First-principles data

Mg$_2$STe [R3m, #160], neutral Mg-site vacancy ($\mathrm{V_{Mg}}$) (next to 1 S and 3 Te), supercell of 64 atoms
functional: r²SCAN
net spin magnetisation per cell: 2 Bohr magnetons
highest spin moment of any atom: 0.349 Bohr magnetons

half-Heusler NiZrGe(110) surface, 6.2 Å thick film
functional: r²SCAN
surface energy: 2.27 J/m²

PdFe$_2$Ti$_3$(110) surface [P4/mmm, #123], 6.1 Å thick film
functional: EAM (force field)
surface energy: 1.68 J/m²

RaTe [Fm-3m]
functional: LAK
remark: doubtful: it includes the strain energy of another functional's geometry
E$_{form}$: -1.87 eV/atom

MgAgF4 [P21/c], neutral Mg vacancy, 24-atom cell, from the pure elements
functional: HSE06
remark: doubtful: it includes the strain energy of another functional's geometry
formation energy: 9.60 eV

MgYTl, (10-10) film, about 13 Å thick, with Au for the outermost Tl
functional: PBEsol
work function φ: 3.12 eV

BiSbTe$_2$Se, free-standing 2D crystal
functional: PBEsol
ionisation energy: 5.28 eV

NiPt$_6$Mn$_2$(001) surface [Fmmm, #69], 11.6 Å thick film
functional: PET-OMat-S (machine-learned potential)
remark: not the ground state
surface energy: 1.94 J/m²

Hf$_2$SSe$_3$ [P3m1, #156], vanadium replacing Hf (next to 3 S and 3 Se), 1 of 8 replaced
functional: rev-vdW-DF2
remark: doubtful: the moment doesn't fit the electron count, so bands are partly filled on this k-mesh
calculated energy of the lowest unoccupied state relative to the highest occupied state: 0.000 eV

Ag$_2$CuNi$_4$Co$_5$ [Cm, #8]
functional: MACE-MPA-0 (machine-learned potential)
Debye temperature from elastic constants: 348.2 K

Hf$_4$N$_5$ [I4/m, #87], neutral Hf-site vacancy ($\mathrm{V_{Hf}}$), 36-atom host supercell, N-rich regime
functional: PET-OMat-S (machine-learned potential)
formation energy: 0.28 eV

Zn$_4$Ca$_5$Sr [P4/mmm, #123]
functional: HSE06
DOS near E$_F$ (about ±0.2 eV): 0.692 states/eV per atom

Sr2MgAu3Ga4 [P-4m2], neutral Mg interstitial, 30-atom cell, from the pure elements
functional: r²SCAN
remark: doubtful: it includes the strain energy of another functional's geometry
formation energy: 2.05 eV

AuV$_4$C$_2$S [P$\bar{6}$m2, #187]
functional: PBEsol
V/N: 11.5 Å3/atom

AuBa$_2$P(110) surface [Fm$\bar{3}$m, #225], 16.5 Å thick film
functional: optB86b-vdW
ionisation energy: 3.26 eV

ZnAg$_2$SiTe$_4$ [I$\bar{4}$2m, #121], Ge replacing Si ($\mathrm{Ge_{Si}}$), 1 of 5 replaced
functional: r²SCAN
a: 6.095 Å
c-axis length: 12.96 Å
mean dopant-site bond length (CN = 4): 2.631 Å
lattice volume change on a per-atom basis: 0.454 %